First-principles data

Crystal, System, Functional, Remark, "log10 of the first-order rate constant for reaction of the adsorbed species, in s⁻¹, at 250 °C"
clean (100)-oriented TiN surface, "reaction SiH3(NSi2H6) → SiH3* + NSi2H6*, supercell area 1.16 nm², p_gas = 10 Pa", transition-state theory on optB88-vdW//r2SCAN+rVV10, "r2SCAN+rVV10 missed its lab check on sticking probabilities; from a constrained structure, not a true saddle; with estimated vibrations", 12.4